{"formula": "HfO2(-111) (monoclinic, fluorinated surface, 18.3 F/nm²)", "case": "reaction Hf(acnac)2* + 2 F* → Hf vacancy + HfF2(acnac)2(g) (acnac = 4-iminopent-2-en-2-olate) at a top Hf atom (originally bonded to already come out onto the surface, 6.3 Å from its site, and has 6 F), in a rebuilt form of the surface, 1.31 nm² cell", "xc": "HSE06-D3(BJ)//r2SCAN+rVV10", "remark": "not checked against measurements; the surface has many rebuilt forms, and lower ones may exist; the surface is metastable, as it has a lower form", "energy change on desorption of the etch product [eV]": 4.15}